- gaseous Y(iPr)Cl2, name: dichloro(isopropyl)yttrium: ωB97M-V//ωB97X-D3(BJ) ΔE<sub>relax</sub> (cation, neutral geometry → cation geometry) -0.85 eV, energy change of the anion on relaxation from the neutral geometry -0.17 eV
- bare (0001) β-Si<sub>3</sub>N<sub>4</sub>, surface Si atom (bonded to 3 N, and to O of the adsorbate; 0.3 Å below the adsorbate-free surface's top heavy atom; Si-N 1.62 to 1.78 Å, Si-adsorbate O 1.69 Å; one of 2 alike) beside reacted dicobalt hexacarbonyl tert-butylacetylene (split into C12H9Co2O6 (on N and Si) and H (on N)), adsorbed at an areal density of 0.67/nm²: HSE06 ΔSCF on r²SCAN+rVV10 geometries (remark: its lab check passed, but had no case like this; the surface is metastable, as it has a lower form; other products may be lower) Si 2p3/2 binding energy (referenced to the vacuum level of the adsorbate-free surface, calibrated to one measured line) 106.62 eV, ΔBE(Si 2p3/2) vs. the substrate peak -0.19 eV
- α-cristobalite SiO<sub>2</sub>(101) at 4.9 NH<sub>2</sub>/nm², etch step (*O)SiF3 + HCl(g) → *OH + SiClF3(g) (HCl breaking the last Si-O back bond; once the site has reacted with 2 HF), cell area 1.63 nm²: transition-state theory on r²SCAN+rVV10 (remark: this method missed its lab check on barriers; a higher saddle may lie on the way; a proton is already shared or passed in the adsorbed state; the surface is metastable, as it has a lower form) log10 of the rate constant in s⁻¹ for reaction from the adsorbed state at 25 °C -15.8, log10 of the rate constant in s⁻¹ for reaction from the adsorbed state at 250 °C -3.5, log10 of the rate constant in s⁻¹ for reaction from the adsorbed state at 600 °C 3.1
- hcp cobalt (P6<sub>3</sub>/mmc), vacancy–Ga defect pair (V<sub>Co</sub>–Ga<sub>Co</sub>), lowest-energy state along the hop path: RPBE (remark: a rival form or path lies close; this method missed its lab check) relaxation volume ΔV<sub>rel</sub> -0.4 Å^3
- single interstitial Co atom in a-Ta<sub>2</sub>O<sub>5</sub>, charge state q = +3, lowest-energy site per supercell, averaged over supercells: r²SCAN (remark: a learned potential made the glass) Q<sub>B</sub>(Co) 1.63 e, spin moment of the whole cell (N↑ − N↓) 3.3 μB
- HZO (Pc), C-on-O substitution, on the O sublattice with 1 Hf and 2 Zr neighbours, average bond length 2.11 Å, total magnetization 1 μB for q = +1 and 0 μB for q = 0, in a metastable structure at q = +1: r²SCAN (remark: one charge is never the lowest (negative U); this method missed its lab check) trap level E<sub>t</sub> − E<sub>v</sub> (+1/0) 2.25 eV, trap depth E<sub>c</sub> − E<sub>t</sub> (+1/0) 2.21 eV
- bixbyite In2O3 (Ia-3), vanadium (V, which isn't a vacancy) on In's site, charge 0, spin 1, on the In site with 6 O at a mean 2.19 Å, about C2 symmetry, nucleus: In with 6 O at 2.13 to 2.24 Å, 3.82 Å from the atom with the most spin, mean of 2 alike: HSE06 (remark: the isotropic part lacks core polarization) A(¹¹⁵In) principal value (smallest in magnitude) 12.9 MHz, intermediate-magnitude principal value of the ¹¹⁵In hyperfine tensor 13.0 MHz, largest-magnitude principal component of the indium-115 hyperfine interaction 14.7 MHz
- amorphous HfO<sub>2</sub> (6.7 OH per nm²) after substitution of Cl for OH at 3.3 per nm², recoil ejection of Hf from the surface, kick along the outward normal to the Hf atom, which has 5 Hf-O and 2 Hf-Cl bonds to the surface and lies 3.39 Å below the highest atom, 1.19 nm² cell at 0 K, one trajectory after a recoil of 15.57 eV, the departing fragment being the kicked atoms with any ligands that hung on them, less any that have broken away: r²SCAN molecular dynamics (remark: may be off, as the trajectory didn't conserve energy well; a learned potential made the glass) perpendicular kinetic energy of the ejecting fragment, t = 494.31 fs 1.63 eV, perpendicular kinetic energy of the ejecting fragment, t = 556.88 fs 0.61 eV